BaCu₂Sb₂Se₆ (No. 2) was studied in r²SCAN+rVV10, where its computed E_gap equals 0.48 eV.

Ra₂FeWO₆ (No. 139) was studied in r²SCAN+U, where its computed E_gap equals 2.00 eV.

Ba₂Ti₆O₁₁N₂ (No. 8) was studied in DFT-HSE06, where its computed E_gap equals 3.21 eV.

Within DFT-HSE06, K2Mo4O13 (P-1) is found to have a computed E_gap of 4.58 eV.

CdInVF₆ (No. 5) was studied in DFT-HSE06, where its computed E_gap equals 3.23 eV.

BaPbBr₂F₂ (No. 99) was studied in DFT-HSE06, where its computed E_gap equals 4.31 eV.

BiCuGe2S6 (C2/c) was studied in DFT-r2SCAN, where its computed E_gap equals 1.08 eV.

Within DFT-HSE06, LiSrRhF₆ (No. 149) is found to have a computed E_gap of 4.67 eV.

Within DFT-HSE06, LaTaN₂S (No. 99) is found to have a computed E_gap of 1.62 eV.

C₁₅H₁₂Cl₂N₂O₂ (No. 2) was studied in r²SCAN+rVV10, where its computed E_gap equals 2.71 eV.

Sr₃AsP₂ (No. 189) was studied in DFT-HSE06, where its computed E_gap equals 1.07 eV.

LiPb2GaCl6 (R3) was studied in DFT-HSE06, where its computed E_gap equals 3.72 eV.